Relaxed structures from a DFT study of BH2OC(CH3)(CHC(CH3)(O)) adsorbed on Ir(100)

They can include metastable forms and reference structures, such as a clean host or a free molecule. Learned potentials proposed many of the starting structures, and made any amorphous part.

A slab (BC5H9Ir80O2), relaxed in rev-vdW-DF2 with the first 48 atoms held:
97
Lattice="10.9144 0 0 0 10.9144 0 0 0 25" pbc="T T F"
Ir 0 0 6
Ir 2.729 0 6
Ir 5.457 0 6
Ir 8.186 0 6
Ir 0 2.729 6
Ir 2.729 2.729 6
Ir 5.457 2.729 6
Ir 8.186 2.729 6
Ir 0 5.457 6
Ir 2.729 5.457 6
Ir 5.457 5.457 6
Ir 8.186 5.457 6
Ir 0 8.186 6
Ir 2.729 8.186 6
Ir 5.457 8.186 6
Ir 8.186 8.186 6
Ir 1.364 1.364 7.929
Ir 4.093 1.364 7.929
Ir 6.822 1.364 7.929
Ir 9.55 1.364 7.929
Ir 1.364 4.093 7.929
Ir 4.093 4.093 7.929
Ir 6.822 4.093 7.929
Ir 9.55 4.093 7.929
Ir 1.364 6.822 7.929
Ir 4.093 6.822 7.929
Ir 6.822 6.822 7.929
Ir 9.55 6.822 7.929
Ir 1.364 9.55 7.929
Ir 4.093 9.55 7.929
Ir 6.822 9.55 7.929
Ir 9.55 9.55 7.929
Ir 0 0 9.859
Ir 2.729 0 9.859
Ir 5.457 0 9.859
Ir 8.186 0 9.859
Ir 0 2.729 9.859
Ir 2.729 2.729 9.859
Ir 5.457 2.729 9.859
Ir 8.186 2.729 9.859
Ir 0 5.457 9.859
Ir 2.729 5.457 9.859
Ir 5.457 5.457 9.859
Ir 8.186 5.457 9.859
Ir 0 8.186 9.859
Ir 2.729 8.186 9.859
Ir 5.457 8.186 9.859
Ir 8.186 8.186 9.859
Ir 6.802 1.334 11.841
Ir 1.381 1.395 11.835
Ir 4.094 1.369 11.823
Ir 9.545 1.365 11.805
Ir 1.353 4.104 11.805
Ir 4.1 4.1 11.843
Ir 9.537 4.091 11.808
Ir 1.388 6.838 11.848
Ir 4.082 6.805 11.812
Ir 6.854 6.774 11.794
Ir 9.564 6.825 11.807
Ir 1.359 9.563 11.81
Ir 4.079 9.572 11.794
Ir 6.839 9.55 11.801
Ir 9.559 9.555 11.807
Ir 6.801 4.103 11.851
Ir 5.478 8.174 13.515
Ir 2.679 0.044 13.636
Ir 10.899 0.011 13.634
Ir 5.497 2.674 13.639
Ir 8.197 2.72 13.634
Ir 10.898 2.738 13.64
Ir 8.201 5.455 13.649
Ir 10.887 5.463 13.629
Ir 8.195 8.177 13.621
Ir 10.907 8.197 13.645
Ir 8.208 10.903 13.646
Ir 2.737 2.709 13.717
Ir 2.635 5.485 13.664
Ir 2.754 8.234 13.728
Ir 5.45 10.863 13.749
Ir 5.457 5.417 13.888
B 4.624 8.915 15.227
O 3.171 4.204 15.301
H 3.088 8.844 15.285
H 4.774 10.284 15.363
C 4.485 4.582 15.651
H 3.551 6.509 15.686
C 4.526 6.038 15.864
H 5.032 2.567 16.189
C 5.449 6.947 16.41
O 5.093 8.256 16.429
H 7.539 7.266 16.533
C 5.138 3.593 16.584
H 6.207 3.792 16.713
H 7.029 5.634 17.058
C 6.756 6.692 17.059
H 4.632 3.634 17.565
H 6.715 7.072 18.093

A slab (BC5H9Ir80O2), relaxed in rev-vdW-DF2 with the first 48 atoms held:
97
Lattice="10.9144 0 0 0 10.9144 0 0 0 25" pbc="T T F"
Ir 0 0 6
Ir 2.729 0 6
Ir 5.457 0 6
Ir 8.186 0 6
Ir 0 2.729 6
Ir 2.729 2.729 6
Ir 5.457 2.729 6
Ir 8.186 2.729 6
Ir 0 5.457 6
Ir 2.729 5.457 6
Ir 5.457 5.457 6
Ir 8.186 5.457 6
Ir 0 8.186 6
Ir 2.729 8.186 6
Ir 5.457 8.186 6
Ir 8.186 8.186 6
Ir 1.364 1.364 7.929
Ir 4.093 1.364 7.929
Ir 6.822 1.364 7.929
Ir 9.55 1.364 7.929
Ir 1.364 4.093 7.929
Ir 4.093 4.093 7.929
Ir 6.822 4.093 7.929
Ir 9.55 4.093 7.929
Ir 1.364 6.822 7.929
Ir 4.093 6.822 7.929
Ir 6.822 6.822 7.929
Ir 9.55 6.822 7.929
Ir 1.364 9.55 7.929
Ir 4.093 9.55 7.929
Ir 6.822 9.55 7.929
Ir 9.55 9.55 7.929
Ir 0 0 9.859
Ir 2.729 0 9.859
Ir 5.457 0 9.859
Ir 8.186 0 9.859
Ir 0 2.729 9.859
Ir 2.729 2.729 9.859
Ir 5.457 2.729 9.859
Ir 8.186 2.729 9.859
Ir 0 5.457 9.859
Ir 2.729 5.457 9.859
Ir 5.457 5.457 9.859
Ir 8.186 5.457 9.859
Ir 0 8.186 9.859
Ir 2.729 8.186 9.859
Ir 5.457 8.186 9.859
Ir 8.186 8.186 9.859
Ir 1.366 1.361 11.805
Ir 4.103 1.383 11.824
Ir 6.82 1.367 11.808
Ir 9.551 1.36 11.803
Ir 1.359 4.084 11.801
Ir 4.088 4.102 11.815
Ir 6.815 4.096 11.834
Ir 9.537 4.104 11.822
Ir 1.365 6.823 11.796
Ir 4.117 6.827 11.84
Ir 6.84 6.828 11.819
Ir 9.553 6.821 11.825
Ir 4.11 9.542 11.841
Ir 6.818 9.547 11.832
Ir 9.542 9.534 11.826
Ir 1.366 9.555 11.806
Ir 0.001 0.001 13.634
Ir 2.723 0.004 13.635
Ir 5.455 0.025 13.635
Ir 8.191 0.011 13.632
Ir 0.001 2.725 13.629
Ir 2.702 2.72 13.633
Ir 8.211 2.699 13.62
Ir 0.018 5.452 13.63
Ir 2.681 5.462 13.63
Ir 0.02 8.186 13.633
Ir 2.698 8.189 13.639
Ir 8.213 5.396 13.735
Ir 5.36 5.468 13.702
Ir 5.431 8.188 13.708
Ir 8.199 8.208 13.724
Ir 5.463 2.698 13.786
H 5.779 2.707 15.422
B 5.207 4.128 15.463
O 5.996 8.022 15.626
C 7.538 5.324 15.717
C 8.062 6.699 15.679
C 7.349 7.995 15.719
O 6.115 5.219 15.802
H 9.073 6.767 16.087
H 4.295 4.047 16.24
H 7.963 3.321 16.409
H 7.52 10.021 16.418
H 9.296 4.474 16.632
C 8.205 4.362 16.674
C 7.885 9.022 16.7
H 8.982 9.033 16.72
H 7.854 4.56 17.703
H 7.501 8.783 17.707

A slab (BC5H9Ir80O2), relaxed in rev-vdW-DF2 with the first 48 atoms held:
97
Lattice="10.9144 0 0 0 10.9144 0 0 0 25" pbc="T T F"
Ir 0 0 6
Ir 2.729 0 6
Ir 5.457 0 6
Ir 8.186 0 6
Ir 0 2.729 6
Ir 2.729 2.729 6
Ir 5.457 2.729 6
Ir 8.186 2.729 6
Ir 0 5.457 6
Ir 2.729 5.457 6
Ir 5.457 5.457 6
Ir 8.186 5.457 6
Ir 0 8.186 6
Ir 2.729 8.186 6
Ir 5.457 8.186 6
Ir 8.186 8.186 6
Ir 1.364 1.364 7.929
Ir 4.093 1.364 7.929
Ir 6.822 1.364 7.929
Ir 9.55 1.364 7.929
Ir 1.364 4.093 7.929
Ir 4.093 4.093 7.929
Ir 6.822 4.093 7.929
Ir 9.55 4.093 7.929
Ir 1.364 6.822 7.929
Ir 4.093 6.822 7.929
Ir 6.822 6.822 7.929
Ir 9.55 6.822 7.929
Ir 1.364 9.55 7.929
Ir 4.093 9.55 7.929
Ir 6.822 9.55 7.929
Ir 9.55 9.55 7.929
Ir 0 0 9.859
Ir 2.729 0 9.859
Ir 5.457 0 9.859
Ir 8.186 0 9.859
Ir 0 2.729 9.859
Ir 2.729 2.729 9.859
Ir 5.457 2.729 9.859
Ir 8.186 2.729 9.859
Ir 0 5.457 9.859
Ir 2.729 5.457 9.859
Ir 5.457 5.457 9.859
Ir 8.186 5.457 9.859
Ir 0 8.186 9.859
Ir 2.729 8.186 9.859
Ir 5.457 8.186 9.859
Ir 8.186 8.186 9.859
Ir 1.363 1.365 11.819
Ir 4.099 1.361 11.809
Ir 6.828 1.364 11.83
Ir 9.549 1.368 11.828
Ir 1.35 4.088 11.835
Ir 4.089 4.092 11.806
Ir 6.824 4.088 11.808
Ir 9.553 4.1 11.832
Ir 1.353 6.797 11.832
Ir 4.084 6.821 11.81
Ir 6.814 6.827 11.8
Ir 9.559 6.812 11.819
Ir 4.091 9.546 11.808
Ir 6.811 9.547 11.813
Ir 1.348 9.564 11.829
Ir 9.549 9.556 11.824
Ir 2.75 2.726 13.629
Ir 5.446 2.732 13.633
Ir 2.754 5.455 13.641
Ir 5.452 5.458 13.629
Ir 8.14 5.486 13.612
Ir 0.004 8.176 13.631
Ir 2.73 8.186 13.637
Ir 5.452 8.184 13.633
Ir 8.181 8.177 13.634
Ir 2.755 10.907 13.635
Ir 5.454 10.91 13.641
Ir 8.13 2.754 13.675
Ir 0.025 5.486 13.728
Ir 0.021 10.861 13.693
Ir 8.196 10.909 13.666
Ir 0.053 2.708 13.764
C 9.657 2.935 15.511
O 10.42 0.587 15.736
C 10.772 1.97 15.714
H 8.68 2.42 15.729
B 9.011 0.067 15.807
O 10.457 5.191 15.788
H 9.053 9.81 16.114
C 9.743 4.242 16.198
H 8.257 0.786 16.43
H 1.81 1.556 16.475
C 0.964 2.221 16.701
H 1.315 3.26 16.655
H 7.893 4.437 17.206
C 8.968 4.426 17.461
H 0.609 1.994 17.723
H 9.232 5.374 17.944
H 9.126 3.578 18.145

A slab (BC5H9Ir80O2), relaxed in rev-vdW-DF2 with the first 48 atoms held:
97
Lattice="10.9144 0 0 0 10.9144 0 0 0 25" pbc="T T F"
Ir 0 0 6
Ir 2.729 0 6
Ir 5.457 0 6
Ir 8.186 0 6
Ir 0 2.729 6
Ir 2.729 2.729 6
Ir 5.457 2.729 6
Ir 8.186 2.729 6
Ir 0 5.457 6
Ir 2.729 5.457 6
Ir 5.457 5.457 6
Ir 8.186 5.457 6
Ir 0 8.186 6
Ir 2.729 8.186 6
Ir 5.457 8.186 6
Ir 8.186 8.186 6
Ir 1.364 1.364 7.929
Ir 4.093 1.364 7.929
Ir 6.822 1.364 7.929
Ir 9.55 1.364 7.929
Ir 1.364 4.093 7.929
Ir 4.093 4.093 7.929
Ir 6.822 4.093 7.929
Ir 9.55 4.093 7.929
Ir 1.364 6.822 7.929
Ir 4.093 6.822 7.929
Ir 6.822 6.822 7.929
Ir 9.55 6.822 7.929
Ir 1.364 9.55 7.929
Ir 4.093 9.55 7.929
Ir 6.822 9.55 7.929
Ir 9.55 9.55 7.929
Ir 0 0 9.859
Ir 2.729 0 9.859
Ir 5.457 0 9.859
Ir 8.186 0 9.859
Ir 0 2.729 9.859
Ir 2.729 2.729 9.859
Ir 5.457 2.729 9.859
Ir 8.186 2.729 9.859
Ir 0 5.457 9.859
Ir 2.729 5.457 9.859
Ir 5.457 5.457 9.859
Ir 8.186 5.457 9.859
Ir 0 8.186 9.859
Ir 2.729 8.186 9.859
Ir 5.457 8.186 9.859
Ir 8.186 8.186 9.859
Ir 1.373 1.372 11.829
Ir 4.085 1.361 11.831
Ir 6.82 1.357 11.803
Ir 9.564 1.372 11.836
Ir 1.364 4.093 11.834
Ir 4.079 4.083 11.827
Ir 6.819 4.102 11.804
Ir 9.554 4.082 11.822
Ir 1.363 6.817 11.811
Ir 4.111 6.812 11.814
Ir 6.822 6.821 11.825
Ir 9.54 6.825 11.812
Ir 6.819 9.546 11.822
Ir 1.359 9.556 11.827
Ir 4.094 9.554 11.833
Ir 9.546 9.558 11.829
Ir 5.473 0.006 13.645
Ir 8.166 0.001 13.643
Ir 5.477 2.729 13.63
Ir 8.144 2.727 13.634
Ir 5.462 5.445 13.639
Ir 2.735 5.465 13.628
Ir 8.187 5.454 13.64
Ir 10.901 5.484 13.629
Ir 0 8.175 13.647
Ir 2.709 8.177 13.646
Ir 8.192 8.187 13.64
Ir 0.006 0.005 13.684
Ir 2.827 2.723 13.704
Ir 10.806 2.758 13.735
Ir 5.459 8.181 13.677
Ir 2.726 10.891 13.704
O 1.361 2.801 15.297
H 5.524 8.167 15.282
B 2.015 8.335 15.61
C 0.723 0.437 15.659
C 0.454 1.887 15.721
C 2.143 10.828 15.773
H 1.804 7.347 16.27
O 2.045 9.508 16.3
H 0.04 10.798 16.322
H 3.219 1.713 16.409
H 4.084 0.18 16.668
C 3.097 0.662 16.693
H 10.223 3.455 16.666
H 9.506 1.817 16.792
C 10.445 2.389 16.801
H 2.71 0.603 17.726
H 0.018 2.241 17.781
